hydroxylated monoclinic HfO2(-111), with 2.3 terminal OH and 2.3 bridging OH per nm², band of the Hf-O stretch of OH bonded to two Hf (the lower in wavenumber of 2 such; one mode per cell) at the reacting site before the step O-HfCl3* + H2O → O-HfCl2(OH)* + HCl (earlier: HfCl4 binds at O-H and loses Cl as HCl), 1.3 nm² cell; r2SCAN+rVV10 (remark: not checked against measurements; less sure, as it couples to atoms that were held); per-cell infrared absorption intensity for light polarized normal to the surface 4.2 km/mol
AlN, K<sub>Al</sub>, charge +1, spin 3/2, about C3v symmetry, nucleus: Al with 4 N at 1.86 to 1.89 Å, 1.89 Å from the atom with the most spin, mean of 6 alike; PBEsol on HSE06 geometries (remark: a state with opposed spins is lower; the ground state is unsure; the sign means little, as η is near 1); ²⁷Al C<sub>Q</sub> 3.61 MHz
N/Mo(110) at a coverage of 1.2 atoms/nm², recoil ejection of Mo from the surface, single MD trajectory, 9.643 eV outward normal recoil of Mo (10 Mo-Mo, 1 Mo-N surface bonds, depth 1.10 Å below the top atom), cell area 0.84 nm², 0 K; r2SCAN molecular dynamics; restoring force on Mo at 109.72 fs 1.98 eV/Å; restoring force on Mo at 137.79 fs 1.33 eV/Å; restoring force on Mo at 177.09 fs 0.55 eV/Å; restoring force on Mo at 233.23 fs 0.14 eV/Å
Si(100)-(2×1):Cl with one Cl per dimer atom, etch step (*Si)2(*SiCl)SiCl → the surface without it + SiCl2(g) (SiCl2 leaving, with its neighbour's Cl; doped with P; P in place of a subsurface Si, two bonds from the site), 1.18 nm² supercell; HSE06-D3(BJ)//r2SCAN+rVV10 (remark: r2SCAN+rVV10 missed its lab check on desorption; a state is metallic, and so sensitive to the k-mesh; for the first to leave a perfect terrace; for very heavy doping, and the dopant's effect is uncertain by about 0.1 eV; its electronic state is in doubt); reaction energy for infinitely separated products 5.04 eV
CH<sub>3</sub> on Ir(111) in the presence of preadsorbed Cp (1.9 × 10¹⁴ cm⁻²), 1.61 nm² surface supercell; optB88-vdW//rev-vdW-DF2 (remark: the same calculation in rev-vdW-DF2 missed its lab check on clean surfaces; the layer has a lower arrangement that the search missed; the clean surface's cell may differ in width); change in E<sub>ads</sub> with respect to the pristine surface (positive = less strongly bound) 0.06 eV
interstitial H in loosely packed, low-density amorphous InGaZnO<sub>4</sub> (5.24 g/cm³), 168-atom model no. 1; r2SCAN + transition-state theory (remark: a learned potential made the glass; the activation energy is too high, to judge by measurements); log10 D<sub>eff</sub> [cm²/s] (T = 100 °C, E<sub>F</sub> = CBM, trapping at q = -1) -18.0; log10 D<sub>eff</sub> [cm²/s] (T = 200 °C, E<sub>F</sub> = CBM, trapping at q = -1) -14.6; log10 D<sub>eff</sub> [cm²/s] (T = 300 °C, E<sub>F</sub> = CBM, trapping at q = -1) -12.3; log10 D<sub>eff</sub> [cm²/s] (T = 400 °C, E<sub>F</sub> = CBM, trapping at q = -1) -10.7
clean Ge(100)-p(2×2) buckled-dimer surface after addition of 4.7 Br atoms per nm², recoil ejection of Br from the surface, outermost Br atom with 1 Br-Ge bond to the surface, recoil along the outward surface normal, 1.28 nm² cell, 0 K; r2SCAN (remark: on a coarse k-mesh that may miss the band edges); calculated slab band gap before the recoil 0.66 eV
carbon-depositing step CCHCHCC* → CHCHCC* + C* on mixed aluminum/ruthenium-terminated RuAl(110); harmonic transition-state theory on optB88-vdW//rev-vdW-DF2 (remark: the same calculation in rev-vdW-DF2 missed its lab check on barriers); log10 k<sub>f</sub>(200 °C) in s⁻¹ -1.6; log10 k<sub>f</sub>(300 °C) in s⁻¹ 1.0; log10 k<sub>f</sub>(400 °C) in s⁻¹ 2.9; lg(k<sub>rev</sub>/s⁻¹) at 300 °C, site-normalised, unit coverages 2.5
S/1H-WSe<sub>2</sub> (one S atom, pristine free-standing monolayer); rev-vdW-DF2 on r2SCAN+rVV10 geometries (remark: r2SCAN+rVV10 missed the one such barrier measured; bonds of the sheet break open; the guest pulls one of the sheet's atoms from its place; a trap on the path costs more to leave; the atom probably desorbs more easily than it passes; partly strain, at r2SCAN+rVV10's lattice constant); activation barrier for migration from the landing site through the 2D layer 3.78 eV
aqueous conversion of [Y(C3H2O4)(OH)(H2O)4] (pentagonal bipyramidal, singlet, ligand bound by 2 carboxyl O) to [Y(C3H2O4)(OH)(H2O)6] (dodecahedral, singlet, ligand bound by 1 carboxyl O), balanced by liquid water; ligand, in any protonation state: malonate; r2SCAN-D4/SMD//B3LYP-D4 with no outer waters (remark: not checked against measurements); Gibbs energy change under standard-state conditions at 25 °C 16.5 kJ/mol
transition state of the gas-phase oxidative addition NbCp(CO)3 + SiH2Cl2 → NbH(SiHCl2)Cp(CO)3, reaction step 2 of 2 on the singlet potential energy surface; ωB97X-D3(BJ); silicon–hydrogen distance for the bond that the reaction cleaves 1.84 Å; Mayer bond index of the Si-H bond that the reaction cleaves 0.28; Nb-Si internuclear distance for the bond formed in going from reactants to products 2.57 Å; Nb-Si Mayer bond order (bond formed by the reaction) 0.78; Nb-H internuclear distance for the bond formed in going from reactants to products 1.81 Å; Nb-H Mayer bond order (bond formed by the reaction) 0.50
a Si dangling bond (backed by three Si) near the interface of HfSiO4 on Si(001), 0.6 Å into the Si from interface 1, the upper (001) face of Si against HfSiO4, total charge 0, reaction: Si-H → H in one of that atom's back bonds; RPBE (remark: one path at one site in one model; the same calculation in HSE06 missed its lab check); activation energy of the forward reaction 1.62 eV; energy of the transition state relative to the final state 0.10 eV; reaction energy ΔE<sub>r</sub> (E<sub>FS</sub> − E<sub>IS</sub>) 1.51 eV